the study of a defect (r2SCAN+rVV10, against HSE06's band edges) predicts that H in an interstitial position in monoclinic CaSc₂Se₄ (space group No. 10) has an E_f(defect) at E_F = (E_V + E_C)/2 for the most favorable chemical potentials of 1.26 eV.

the study of a defect (r2SCAN, against HSE06's band edges) predicts that Sb on Te's site in Li2BaMgTe3 (space group C2/m) has an E_f(defect) at E_F = (E_V + E_C)/2 for the most favorable chemical potentials of 1.08 eV.